{"compound": "gaseous V(NEtMe)", "system": "name: (ethylmethylamido)vanadium", "method": "binary-encounter-Bethe (BEB) theory on G0W0 levels//ωB97X-D3(BJ)", "remark": "not checked against measurements", "maximum total electron-impact ionization cross section [Å²]": 17.3, "electron energy at the ionization cross section maximum [eV]": 70}
{"compound": "gaseous AsHEt", "system": "name: ethylhydridoarsenic", "method": "binary-encounter-Bethe (BEB) theory on Hartree-Fock orbitals with an ωB97M-V threshold", "remark": "this method missed its lab check", "maximum total electron-impact ionization cross section [Å²]": 10.1}
{"compound": "gaseous Se(NMe2)", "system": "name: (dimethylamido)selenium", "method": "binary-encounter-Bethe (BEB) theory on Hartree-Fock orbitals with an ωB97M-V threshold", "remark": "this method missed its lab check", "maximum total electron-impact ionization cross section [Å²]": 11.9}
{"compound": "gaseous BMe(OH2)", "system": "name: aqua(methyl)boron", "method": "binary-encounter-Bethe (BEB) theory on G0W0 levels//ωB97X-D3(BJ)", "remark": "this method missed its lab check", "maximum total electron-impact ionization cross section [Å²]": 7.93}
{"compound": "gaseous Bi(SH)2", "system": "name: bis(sulfanyl)bismuth", "method": "binary-encounter-Bethe (BEB) theory on G0W0 levels//ωB97X-D3(BJ)", "remark": "this method missed its lab check", "maximum total electron-impact ionization cross section [Å²]": 14.3}
{"compound": "gaseous La(NMe2)2(OH)", "system": "name: bis(dimethylamido)(hydroxo)lanthanum", "method": "binary-encounter-Bethe (BEB) theory on Hartree-Fock orbitals with an ωB97M-V threshold", "remark": "not checked against measurements", "maximum total electron-impact ionization cross section [Å²]": 23.2, "electron energy at the ionization cross section maximum [eV]": 76}
{"compound": "gaseous Li(Me-amd)", "system": "name: (N,N'-dimethylacetamidinato)lithium", "method": "binary-encounter-Bethe (BEB) theory on G0W0 levels//ωB97X-D3(BJ)", "remark": "this method missed its lab check", "maximum total electron-impact ionization cross section [Å²]": 18.8}
{"compound": "gaseous YBr2(NH2)", "system": "name: amidodibromoyttrium", "method": "binary-encounter-Bethe (BEB) theory on G0W0 levels//ωB97X-D3(BJ)", "remark": "not checked against measurements", "maximum total electron-impact ionization cross section [Å²]": 16.3, "electron energy at the ionization cross section maximum [eV]": 63}
{"compound": "gaseous SiF3(NHMe)", "system": "name: trifluoro(methylamino)silane", "method": "binary-encounter-Bethe (BEB) theory on G0W0 levels//ωB97X-D3(BJ)", "remark": "this method missed its lab check", "maximum total electron-impact ionization cross section [Å²]": 10.6}
{"compound": "gaseous Ru(CO)4(OH2)", "system": "name: aquatetracarbonylruthenium", "method": "binary-encounter-Bethe (BEB) theory on G0W0 levels//ωB97X-D3(BJ)", "remark": "not checked against measurements", "maximum total electron-impact ionization cross section [Å²]": 21.0, "electron energy at the ionization cross section maximum [eV]": 87}
{"compound": "gaseous W(CO)5(SMe2)", "system": "name: pentacarbonyl(dimethyl sulfide)tungsten", "method": "binary-encounter-Bethe (BEB) theory on G0W0 levels//ωB97X-D3(BJ)", "remark": "not checked against measurements", "maximum total electron-impact ionization cross section [Å²]": 31.8, "electron energy at the ionization cross section maximum [eV]": 78}
{"compound": "gaseous Co(CO)(NO)(CNMe)", "system": "name: carbonyl(methyl isocyanide)(nitrosyl)cobalt", "method": "binary-encounter-Bethe (BEB) theory on G0W0 levels//ωB97X-D3(BJ)", "remark": "not checked against measurements; spin-contaminated", "maximum total electron-impact ionization cross section [Å²]": 17.6, "electron energy at the ionization cross section maximum [eV]": 92}
{"compound": "gaseous SiH(CF3)", "system": "name: hydrido(trifluoromethyl)silicon", "method": "binary-encounter-Bethe (BEB) theory on G0W0 levels//ωB97X-D3(BJ)", "remark": "this method missed its lab check", "maximum total electron-impact ionization cross section [Å²]": 8.59}
{"compound": "gaseous LaCl3(CO)", "system": "name: carbonyltrichlorolanthanum", "method": "binary-encounter-Bethe (BEB) theory on Hartree-Fock orbitals with an ωB97M-V threshold", "remark": "not checked against measurements", "maximum total electron-impact ionization cross section [Å²]": 16.9, "electron energy at the ionization cross section maximum [eV]": 72}
{"compound": "gaseous RhCp(OH2)", "system": "name: aqua(cyclopentadienyl)rhodium", "method": "binary-encounter-Bethe (BEB) theory on G0W0 levels//ωB97X-D3(BJ)", "remark": "not checked against measurements", "maximum total electron-impact ionization cross section [Å²]": 24.6, "electron energy at the ionization cross section maximum [eV]": 70}
{"compound": "gaseous Bi(OtBu)", "system": "name: (tert-butoxo)bismuth", "method": "binary-encounter-Bethe (BEB) theory on Hartree-Fock orbitals with an ωB97M-V threshold", "remark": "this method missed its lab check", "maximum total electron-impact ionization cross section [Å²]": 16.7}